Computed values

formula & space group & functional & result \\
\hline
YAsO3 & R3m & r2SCAN & conduction-band effective mass 0.93 m_0 \\
hexagonal MgIr$_{2}$ & P6$_{3}$/mmc & HSE06 & calculated energy gap 0.00 eV \\
monoclinic C$_{12}$H$_{8}$N$_{2}$O$_{7}$S & Cc & r2SCAN+rVV10 & mean Bader basin volume V$_{Bader}$ of C 10.4 Å3; mean Bader basin volume V$_{Bader}$ of H 5.8 Å3; mean Bader basin volume V$_{Bader}$ of O 16.5 Å3; mean Bader basin volume V$_{Bader}$ of N 6.9 Å3; mean Bader basin volume V$_{Bader}$ of S 5.4 Å3 \\
triclinic CdAlCl$_{4}$ & P$\bar{1}$ & HSE06 & calculated energy gap 3.85 eV \\
tetragonal Cs$_{2}$NbI$_{2}$Cl$_{4}$ & I4/mmm & r2SCAN+rVV10 & magnetization 0.038 T \\
orthorhombic Cr$_{2}$RhTe$_{4}$ & Fdd2 & r2SCAN & mean net atomic charge of Cr from Bader analysis 0.96 e; mean net atomic charge of Rh from Bader analysis -0.11 e; mean net atomic charge of Te from Bader analysis -0.45 e \\
tetragonal CdZnSe$_{2}$ & P$\bar{4}$m2 & r2SCAN+rVV10 & conduction-band effective mass 0.12 m_0 \\
tetragonal ZnBeGe$_{2}$N$_{4}$ & I$\bar{4}$ & r2SCAN shifted to the HSE06 gap & real part of the refractive index at 589 nm with the electric field perpendicular to c 2.26; n (E ∥ c, λ = 589 nm) 2.27 \\
tetragonal Ir$_{4}$GaAl$_{3}$ & P4/mmm & r2SCAN & formation energy -0.88 eV/atom \\
orthorhombic Ba$_{3}$InBi$_{3}$ & Cmce & r2SCAN+rVV10 & mean Bader basin volume V$_{Bader}$ of Ba 32.1 Å3; mean Bader basin volume V$_{Bader}$ of In 25.1 Å3; mean Bader basin volume V$_{Bader}$ of Bi 57.3 Å3 \\
rhombohedral Cd$_{3}$Zn$_{3}$(BO$_{3}$)$_{4}$ & R3 & r2SCAN shifted to the HSE06 gap & long-wavelength index of refraction 1.76; electronic part of the relative permittivity (ε$_{el}$) 3.11; index of refraction n for 589 nm light 1.79; long-wavelength birefringence 0.095; birefringence value (Δn) at λ = 589 nm 0.102; Abbe number 45 \\
orthorhombic C$_{5}$H$_{7}$NO$_{3}$ & Fdd2 & r2SCAN+rVV10 & formation energy -0.46 eV/atom \\
ZnCl2 & Pna21 & r2SCAN+rVV10 & conduction-band effective mass 0.45 m_0 \\
tetragonal PdAuBi & I4mm & r2SCAN & width of the hyperbolic region 0.00 eV; average interband ε₂ between 800 and 2500 nm 27 \\
orthorhombic K$_{2}$HgCl$_{2}$F$_{2}$ & Pbam & r2SCAN & magnitude of e²qQ/h at the Cl site 15.8 MHz; highest-frequency Cl NQR line 7.92 MHz; zz component of the F electric-field-gradient tensor in its principal axis system 5.90 ×10²¹ V/m²; EFG asymmetry parameter η at the F site 0.00 \\
tetragonal K$_{3}$Mg$_{2}$H$_{7}$ & I4/mmm & r2SCAN & energy above the convex hull 0.0 meV atom⁻¹; E$_{coh}$ per atom 2.22 eV/atom; density ρ 1.67 g/cc \\
C12H26O2 & P21/c & r2SCAN+rVV10 & conduction-band effective mass 3.20 m_0 \\
monoclinic PtP$_{2}$S$_{6}$ & C2 & r2SCAN+rVV10 & zz component of the P electric-field-gradient tensor in its principal axis system -1.08 ×10²¹ V/m²; EFG asymmetry parameter η at the P site 0.23 \\
orthorhombic Mg$_{3}$CuAu$_{2}$ & Cmmm & r2SCAN & elastic stiffness constant C$_{11}$ 151 GPa; elastic stiffness constant C$_{12}$ 31.9 GPa; elastic stiffness constant C$_{13}$ 80.9 GPa; elastic stiffness constant C$_{22}$ 148 GPa; elastic stiffness constant C$_{23}$ 74.2 GPa; elastic stiffness constant C$_{33}$ 106 GPa \\
triclinic Eu$_{2}$Mo$_{4}$O$_{15}$ & P$\bar{1}$ & r2SCAN shifted to the HSE06 gap & long-wavelength index of refraction 1.98; electronic part of the relative permittivity (ε$_{el}$) 3.94; index of refraction n for 589 nm light 2.05; long-wavelength birefringence 0.066; birefringence value (Δn) at λ = 589 nm 0.079; Abbe number 16 \\
monoclinic TeSe$_{5}$ & C2 & r2SCAN+rVV10 & compression modulus 22 GPa \\
cubic K$_{2}$YPuO$_{6}$ & Fm$\bar{3}$m & r2SCAN+U & 3p orbital population per K atom (occupied states) 6.0; potassium 3p band centre (filled states only, valence band top at zero) -11.49 eV; 4d orbital population per Y atom (occupied states) 1.2; yttrium 4d band centre (filled states only, valence band top at zero) -2.30 eV; 6d orbital population per Pu atom (occupied states) 1.7; plutonium 6d band centre (filled states only, valence band top at zero) -2.88 eV \\
tetragonal SrCoCmO$_{4}$ & I4mm & r2SCAN+U & V/N 12.3 Å3/atom \\
Zr2Nb3W & R-3m & r2SCAN & reflectivity at 450 nm 64 %; reflectivity at 550 nm 63 %; reflectivity at 633 nm 61 %; reflectivity at 650 nm 60 % \\